DFT results

Crystal & Symmetry & System & Theory & Remark & Result & measured \\
\hline
trigonal NbTa2ReTe8 & #156 & - & LDA & doubtful: it includes the strain energy of another functional's geometry & formation energy -0.2 eV per atom & - \\
1T-chromium diselenide & - & (0001) biaxial strain, ε = +1.5% & rev-vdW-DF2 & - & volume 20 Å³ per atom & - \\
orthorhombic TaV2W3 & #65 & -0.75% axial strain in the [100] direction & PET-OMat-S (machine-learned potential) & - & energy relative to the unstrained cell 0.650 meV/atom; uniaxial stress, positive in tension -1.775 GPa & - \\
C40 moly disilicide & - & (0001)-plane biaxial strain: +3.6%, cell clamped out of plane & PBEsol & - & mean distance to the nearest neighbour 2.579 Å; shortest distance from Si to its first shell of neighbours 2.574 Å; longest distance from Si to its first shell of neighbours 2.760 Å & - \\
GaAlAsSb & R3m & - & MACE-MPA-0 (machine-learned potential) & - & bulk modulus 54 GPa & - \\
tetragonal PbFe2SnO6 & #123 & - & LDA & - & net magnetic moment 0.7 μB per atom & - \\
orthorhombic PdNiGe2 & #31 & +1% axial strain in the [100] direction & PBEsol & - & lattice constant a 3.519 Å; lattice constant b 5.547 Å; lattice constant c 5.972 Å; density 8.844 g/cm³; mean distance to the nearest neighbour 2.407 Å; shortest distance from Ge to its first shell of neighbours 2.399 Å & - \\
SrCeO3 & P3m1 & -2% biaxial strain in the (0001) plane & PBE & - & lattice constant a 3.784 Å; lattice constant c 6.209 Å; density 5.945 g/cm³; mean distance to the nearest neighbour 2.300 Å; shortest distance from Ce to its first shell of neighbours 2.169 Å; longest distance from Ce to its first shell of neighbours 2.541 Å & unstrained SrCeO3 (orthorhombic perovskite, Pnma): density = 5.81 g/cm³ (298 K, theoretical density from lattice parameters, X-ray diffraction) \\
HfZrRuN3 & P-3m1 & on the lattice of HfZrNbN3 & PBE & - & density of states within about 0.4 eV of the Fermi level 0.311 states/eV per atom & - \\
tetragonal aluminum orthoniobate & #115 & at 20 gigapascals & GLLB-SC & - & hole mass (harmonic mean over directions) 1.382 m_e & - \\
rhombohedral ReSTe & #160 & - & PBE+D3(BJ) & - & density 9.938 g/cm³; mean distance to the nearest neighbour 2.502 Å; lattice constant a 3.199 Å; lattice constant c 19.56 Å; mean distance from the Re site to its 3 nearest neighbours 2.349 Å & - \\
monoclinic Cd2VAsO7 & #12 & shear strain of +5.4% between the [100] and [010] directions & LDA & - & energy relative to the unstrained cell 5.863 meV/atom; shear stress 2.577 GPa & - \\